When MgF2(100) on PbS(100) is calculated with r2SCAN+rVV10, the interfacial work of separation is 0.261 J/m2, the shortest interatomic distance across the interface is 3.06 angstrom and the interface dipole (ID) is 0.0845 eV.

When P63/mmc Ti3AlC2(0001) on Fm-3m SrS(100) is calculated with r2SCAN+rVV10, the shortest interatomic distance across the interface is 2.56 angstrom and the interface dipole (ID) is 2.87 eV.